Computed values

MnPt3O6 [Cmmm], neutral O vacancy (4-fold site), 30-atom supercell, elemental reference states by HSE06 (remark: not the ground state; doubtful: it includes the strain energy of another functional's geometry) => formation energy E_f 3.2 eV
Ta2Nb4As3P3 [Imm2], neutral As vacancy (site 1 of 3), 48-atom supercell, elemental reference states by r²SCAN => formation energy E_f 4.1 eV
In4GaAlSb6 [P3m1], neutral In vacancy (site 1 of 4), 36-atom cell, from the pure elements by HSE06 (remark: doubtful: it includes the strain energy of another functional's geometry) => formation energy E_f 3.1 eV
InGaAl2N4 [I-4], neutral Ga vacancy, 32-atom cell, from the pure elements by MACE-MPA-0 (machine-learned potential) => formation energy E_f 6.9 eV
Ti6Sn2O [Fm-3m], neutral Sn vacancy, 36-atom cell, from the pure elements by r²SCAN => formation energy E_f 2.9 eV
Mg3MnN3 [P-3], neutral Mg interstitial, 42-atom supercell, elemental reference states by PET-OMat-S (machine-learned potential) => formation energy E_f 1.4 eV
La8GeTe4S3 [R-3m], neutral Te vacancy (site 1 of 2), 32-atom cell, from the pure elements by r²SCAN => formation energy E_f 4.1 eV
InGa3As4 [P3m1], neutral In vacancy, 32-atom supercell, elemental reference states by GAM (remark: doubtful: it includes the strain energy of another functional's geometry) => formation energy E_f 1.4 eV